First-principles data

At the rev-vdW-DF2 level, the band of the bend of OH bonded to Si (the lower in wavenumber of 2 such; one mode per cell) at the reacting site before the step O-Ru(C5H5)* + H2O → O-Ru(OH)* + CpH (earlier: RuCp2 binds at O-H and loses Cp as CpH) on OH-terminated α-cristobalite SiO2(101) with 4.9 single Si-OH groups per nm² (simulation cell of 1.6 nm²) (remark: such values missed their lab check in r2SCAN+rVV10) shows a wave number (harmonic) of 981 1/cm.

At the rev-vdW-DF2 level, the band of the Al-O stretch of O bonded to Al, Ga and In (mixed with the In-O stretch of O bonded to Al, Ga and In; one mode per cell) at the reacting site before the step O-AlMe(OiPr)* + H2O → O-Al(OH)(OiPr)* + CH4 (earlier: AlMe2(OiPr) monomer binds at O-H and loses Me as CH4) on a-InGaZnO4 terminated by OH at an areal density of 6.9 nm⁻² (simulation cell of 1.2 nm²) (remark: such values missed their lab check in r2SCAN+rVV10; one small patch, and a learned potential made the glass) shows a wave number (harmonic) of 719 1/cm.

At the rev-vdW-DF2 level, the band of the symmetric Hf-O stretch of OH bonded to two Hf (mixed with the bend of OH bonded to two Hf; Hf-O stretch of OH bonded to two Hf; 2 modes per cell) at the reacting site after the step O-H* + HfBr4 → O-HfBr3* + HBr on hydroxylated (-111)-oriented monoclinic HfO2 surface with 2.3 × 10¹⁴ terminal and 2.3 × 10¹⁴ bridging OH per cm² (simulation cell of 1.3 nm²) (remark: such values missed their lab check in r2SCAN+rVV10; the product may have lower forms; less sure, as it couples to atoms that were held) shows an intensity-weighted band center in the harmonic approximation of 479 1/cm.

At the r²SCAN+rVV10 level, the band of the Si-Cl stretch of Cl bonded to Si (2 modes per cell) at the reacting site after the step HfCl3* → HfCl2* + Cl* (earlier: HfCl4 dissociates at its bond to Cl) on clean (100) face of silicon with p(2×2)-ordered buckled dimers (simulation cell of 1.2 nm²) (remark: the product may have lower forms) shows an intensity-weighted band center in the harmonic approximation of 532 1/cm.

According to PBEsol, the band of the scissor of SiH2 bonded to two Si (mixed with the antisymmetric deformation of SiH3 bonded to Si; one mode per cell) at the reacting site after the step Si2H6(g) → Si2H5* + H* (at the two atoms of one dimer (bare Si and bare Si)) on clean Si0.5Ge0.5(001)-2×1 (2.5 nm² cell) (remark: the product may have lower forms) has a wave number (harmonic) of 854 1/cm.